DFT results

With optB88-vdW//rev-vdW-DF2, we obtain for SiH<sub>2</sub>Cl* on Si-terminated tetragonal MoSi<sub>2</sub>(112) with Cl* preadsorbed at 8.1 nm⁻² (slab area 1.24 × 10⁻¹⁴ cm² per cell) (remark: the same calculation in rev-vdW-DF2 missed its lab check on clean surfaces; the surface itself rearranges; the layer rearranges into a higher form than its reference, and a lower one may exist; the layer has a lower arrangement that the search missed; may include a further rebuilding of the surface) an energy of formation from SiH<sub>4</sub>(g), HCl(g) and H<sub>2</sub>(g) of -0.50 eV.
With RPBE-D3//r2SCAN+rVV10, we obtain for Si(OEt)4 adsorbed on bare hexagonal La2O3(0001) (coverage 0.83 × 10¹⁴ cm⁻², molecular state) (remark: not checked against measurements) an adsorption energy (negative if bound) of -1.85 eV.
Calculations on the oxygen-germanium pair (O<sub>i</sub>–Ge<sub>Y</sub>) in cubic Y<sub>2</sub>O<sub>3</sub> (charge +2, spin 1/2, on the Y site with 6 O at a mean 2.28 Å, about C1 symmetry, nucleus: O with 1 O at 1.44 Å, 1 Ge at 1.92 Å and 2 Y at 2.54 to 2.68 Å, part of the defect, 2.58 Å from the atom with the most spin) with r2SCAN on HSE06 geometries yield a ¹⁷O quadrupole coupling constant of -16.4 MHz and a Voronoi atomic spin population ρ of 0.095 electrons.
With DFT-r2SCAN, we obtain for GaSb (F-43m) with 6.25% of the Sb atoms replaced by Si (1.1×10²¹ cm⁻³) (neutral dopants in a periodic supercell, lattice constants fixed at the undoped r2SCAN+rVV10 values, without SOC) (remark: not checked against measurements) a Fermi level penetration into the valence band (rigid bands of the pure host, same hole density) of 0.388 eV and a N(E<sub>F</sub>) of the undoped host with rigid bands at the same hole concentration of 4.8e+21 per eV per cm³.
Calculations on an O atom (bonded to 3 Ga; 2.50 Å from the defect) at an O vacancy holding one H (charge -1; as H on metal; the missing O was bonded to 2 In and 1 Ga; nearest metals Ga at 1.6 Å, In at 1.9 Å, In at 2.4 Å, In at 3.1 Å and Ga at 3.1 Å) in amorphous In-Ga-O with In:Ga = 2:1 with DFT-r2SCAN (remark: not checked against measurements; a learned potential made the glass; metals trap two of the electrons, and in HSE06 such forms are almost never as stable as charge +1; without the cell's charged background, about 0.2 eV higher per unit of positive charge; with the core hole its sign may differ) yield an initial-state O 1s core-level shift (CLS) from the mean O binding energy in the defect-free film of 0.36 eV and a ΔE<sub>B</sub>(O 1s, initial state) with respect to the same site in the defect-free cell of -0.09 eV.
Calculations on the band of the Al-O stretch of OH bonded to two Al (2 modes per cell) at the reacting site after the step O-SiMe3* + ZnEt2 → O-ZnEt* + SiMe3Et (earlier: SiMe3(NMe2) binds at O-H and loses NMe2 as HNMe2) on hydroxylated α-Al<sub>2</sub>O<sub>3</sub>(0001) slab bearing 15.3 bridging OH per square nanometer of surface (computational cell 1.4 nm² in area) with rev-vdW-DF2 (remark: the product may have lower forms) yield a d<sub>avg</sub> of the bonds involved in the stretching mode of 1.831 Å.
Calculations on the reaction SiH<sub>3</sub>Cl* → SiH<sub>2</sub>Cl* + H* on Si-terminated CoSi<sub>2</sub>(111) precovered with 1.3 iPr-amd per nm² (1.49 nm² cell, iPr-amd: N,N'-diisopropylacetamidinate) with harmonic transition-state theory on optB88-vdW//rev-vdW-DF2 (remark: the same calculation in rev-vdW-DF2 missed its lab check on clean surfaces' barriers; DFT didn't follow the whole path) yield a 200 °C forward rate constant, log10(k/s⁻¹) of 4.8, a 300 °C forward rate constant, log10(k/s⁻¹) of 6.0, a 400 °C forward rate constant, log10(k/s⁻¹) of 6.9 and a log10(k<sub>rev</sub>/s⁻¹) at 300 °C, per site at unit coverages of 0.5.
With DFT-r2SCAN, we obtain for Ir at the Σ9 (114)[1-10] symmetric tilt grain boundary in bcc Mo (one solute atom per 0.84 nm²) (remark: this method missed its lab check) a solute segregation energy to the lowest-energy site from a substitutional site in bulk Mo (negative if bound) of -1.48 eV.
Calculations on an ordered monolayer of the aminosilane C14H16F17NSi (O-H* + R-SiMe2(NMe2) → O-SiMe2R* + HNMe2, R = 1H,1H,2H,2H-perfluorodecyl) on Si(111), with one OH on each top Si atom with BEEF-vdW on rev-vdW-DF2 geometries (remark: not checked against measurements; a small difference, which magnifies errors) yield an energy change per molecule added on taking the packing density from 2.23 to 2.61 per nm² (negative if energy is released) of -0.8 eV and an energy change per molecule added on taking the packing density from 2.61 to 3.13 per nm² (negative if energy is released) of 1.4 eV.
With r2SCAN on HSE06 geometries, we obtain for a rhodium substitutional on zirconium (Rh<sub>Zr</sub>) in monoclinic ZrO<sub>2</sub> (space group P2<sub>1</sub>/c) (charge 0, spin 1/2, about C1 symmetry, nucleus: Rh with 6 O at 1.90 to 2.21 Å, part of the defect and with the most spin) a Voronoi atomic spin population ρ of 0.651 electrons.
Calculations on a Ga atom (bonded to 5 O at 1.90 to 2.03 Å) (the higher in coupling of 2 such) in amorphous In-Ga-O with In:Ga = 1:5 (quenched structure 3, no defects) with DFT-r2SCAN (remark: such values missed their lab check; a learned potential made the glass) yield a ⁷¹Ga QCC (C_Q) of -14.8 MHz and a η<sub>Q</sub> of 0.79.
With PW6B95-D3(BJ)//ωB97X-D3(BJ), we obtain for the reactant complex of the gas-phase abstraction Rh(C2H4)2(acac) + O → Rh(CH3C(O)CHC(CH2)O)(C2H4)2 + OH (triplet; acac: acetylacetonate) (remark: not checked against measurements) an enthalpy at 298 K with respect to the infinitely separated reactants of -103.2 kJ mol⁻¹.